Calculated properties

CdSnSbP [#9] was studied in HSE06 with spin-orbit coupling, where its overall single-axis fraction of the VBM spin texture (HSE06) equals 87 %, its spin splitting at the bottom of the conduction band with the HSE06 hybrid functional equals 22 meV, its HSE06 k-linear spin-splitting coefficient at the CBM equals 1.49 eV Å, its Rashba character of the spin texture around the conduction band minimum in HSE06 equals 93 %, its uniaxial spin fraction at the CB edge (HSE06) equals 73 % and its overall single-axis fraction of the CBM spin texture (HSE06) equals 73 %.